Simulation summary

formula	symmetry	case	method	remark	result
monoclinic ordered ZnS0.25Se0.25Te0.5	Cm, monoclinic	+1.5% uniaxial strain along [010]	DFT (PBEsol)	-	volume per atom 24.4 Å^3/atom
tetragonal Y3Ru2Au	P4/mmm, tetragonal	-	PET-OMAD-S (machine-learned potential)	-	G_VRH 37.22 GPa; modulus of elasticity (Hill average) 99.54 GPa; elastic stiffness constant C11 173.9 GPa; elastic stiffness constant C12 59.33 GPa; elastic stiffness constant C13 79.73 GPa; elastic stiffness constant C33 134.4 GPa
monoclinic SrCa4CdTe6	C2/m, monoclinic	-	DFT (PBEsol)	without LO-TO splitting	ω_max(Γ) 203 cm⁻¹
trigonal AlB2P2Sb	P3m1, trigonal	-	r2SCAN meta-GGA	-	volume per atom 16.8 Å^3/atom